CaLu2O4 (#62) by r²SCAN → high-frequency dielectric constant ε∞ (r2SCAN) 4.00
Cs2HgSnTe4 (#121) by r²SCAN → high-frequency dielectric constant ε∞ (r2SCAN) 6.86
Rb2SnSb2 (#72) by r²SCAN → high-frequency dielectric constant ε∞ (r2SCAN) 6.85
K4PbO3 (P-1) by r²SCAN → high-frequency dielectric constant ε∞ (r2SCAN) 3.27